Simulation summary

GePt2SiTi2 in Pmn21, no. 31 by MACE-MPA-0 (machine-learned potential) -> lowest zone-center optical phonon frequency (negative if imaginary) 72.02 cm-1
Al2LaO6Y in R32, no. 155 by revPBE -> calculated energy band gap 4.61 eV
PbSSeZn in P3m1, no. 156, +1.5% axial strain along [1-100] at fixed cross-section by vdW-DF2 (remark: doubtful: the gap is so narrow that the bands may be inverted) -> orientationally averaged effective hole mass (harmonic average) 0.301 m₀
C2NbV in P-6, no. 174 by DFT-r2SCAN -> volume 10.9 Å3/atom